DFT results

rhombohedral P₄S₃ (space group No. 160) | r2SCAN+rVV10 | magnetic moment: 0.00 μB per atom